DFT results

- ScGe2SbTe5 [P3m1]: GLLB-SC hole effective mass (harmonic mean over directions) 0.166 m_0
- KBiSn2O6 [Amm2]: r2SCAN+rVV10 hole effective mass (harmonic mean over directions) 1.614 m_0
- BaSrHf2O6 [P4/mmm], -2% biaxial strain in the (001) plane: GLLB-SC (remark: doubtful) hole effective mass (harmonic mean over directions) 1.562 m_0
- Al8P3As5 [Pm], -3.6% uniaxial strain along [001]: PBEsol hole effective mass (harmonic mean over directions) 0.281 m_0, energy difference ΔE with respect to the unstrained lattice 11.64 meV per atom, longitudinal stress in uniaxial tension (+) or compression (−) -4.639 GPa
- AcCl3 [P63/m]: rev-vdW-DF2 (remark: doubtful) hole effective mass (harmonic mean over directions) 1.747 m_0
- monoclinic NiP2 [C2/c], (100) biaxial strain, ε = +0.8%: PBEsol (remark: doubtful: the k-points may have missed a band edge, or a crossing of bands) hole effective mass (harmonic mean over directions) 0.273 m_0
- LiAuCl2 [R-3m]: PBE+D3(BJ) hole effective mass (harmonic mean over directions) 0.933 m_0
- ZnCd2WN4 [Pc], (001) biaxial strain, ε = +0.75%: GLLB-SC hole effective mass (harmonic mean over directions) 1.472 m_0